Calculated properties

Task: estimate the G0W0+BSE result for RbK2ReO4 (space group I-4) (at 15 GPa).
Answer: binding energy of the lowest direct exciton 2.413 eV and energy of the lowest bright exciton 3.534 eV

Q: What does HSE06+BSE give for KNaTa2O6 (space group Fm-3m) (-3% biaxial strain in the (001) plane)?
A: The binding energy of the lowest direct exciton is 0.463 eV and the refractive index at 589 nm with excitons is 2.292.

Q: What does G0W0+BSE give for R-Nb2O5 (space group C2/m) (-1% uniaxial strain along [010])?
A: The binding energy of the lowest direct exciton is 0.928 eV and the refractive index at 589 nm with excitons is 2.243.
As measured, unstrained Nb2O5 (B, C2/c) has a refractive index of 2.64 (at 632.8 nm).

Q: What does G0W0+BSE give for SOD-MgO?
A: The binding energy of the lowest direct exciton is 0.803 eV, the energy of the lowest bright exciton is 5.117 eV and the refractive index at 589 nm with excitons is 1.610.
Experiment gives MgO (Fm-3m) a refractive index of 1.7 (approximate). Experiment gives MgO (rocksalt, Fm-3m) an exciton binding energy of 140 meV.

Q: What does HSE06+BSE give for CaCl2 (space group Pbcn)?
A: The binding energy of the lowest direct exciton is 1.228 eV, the energy of the lowest bright exciton is 5.995 eV and the refractive index at 589 nm with excitons is 1.835.
When CaCl2 (hydrophilite, Pnnm) is measured, the refractive index is 1.605 (at 589 nm).

Task: estimate the HSE06+BSE result for Cs2K3NaH4F2 (space group C2, No. 5).
Answer: binding energy of the lowest direct exciton 0.986 eV, energy of the lowest bright exciton 3.288 eV and refractive index at 589 nm with excitons 1.861

Task: estimate the HSE06+BSE result for HfTi2GeO8 (space group Cmmm, No. 65).
Answer: binding energy of the lowest direct exciton 0.513 eV and refractive index at 589 nm with excitons 2.363

Q: What does HSE06+BSE give for RbClF (space group I4/mmm, No. 139) (in the KClF lattice)?
A: The binding energy of the lowest direct exciton is 3.320 eV and the energy of the lowest bright exciton is 3.969 eV.

Task: estimate the HSE06+BSE result for MgCN2 (space group R-3m, No. 166) ((0001) plane strained biaxially by +1.5%).
Answer: binding energy of the lowest direct exciton 1.270 eV and refractive index at 589 nm with excitons 1.923

Q: What does HSE06+BSE give for CaZrSi2O7 (space group C2, No. 5)?
A: The binding energy of the lowest direct exciton is 1.376 eV, the energy of the lowest bright exciton is 5.410 eV and the refractive index at 589 nm with excitons is 1.885.
Experimentally, CaZrSi2O7 (C2) has a refractive index of 1.736 (gittinsite, at 589 nm).

Task: estimate the HSE06+BSE result for SiO2 (space group C2, No. 5).
Answer: binding energy of the lowest direct exciton 1.685 eV and refractive index at 589 nm with excitons 1.528
As measured, SiO2 (quartz, P3121) has a refractive index of 1.54 (at 633 nm). As measured, SiO2 (α-quartz, P3121) has an exciton binding energy of 0.6 eV (single crystal, approximate, absorption edge minus first exciton peak).

Task: estimate the HSE06+BSE result for Rb2FCl (space group R-3m, No. 166).
Answer: binding energy of the lowest direct exciton 1.081 eV, energy of the lowest bright exciton 5.135 eV and refractive index at 589 nm with excitons 1.627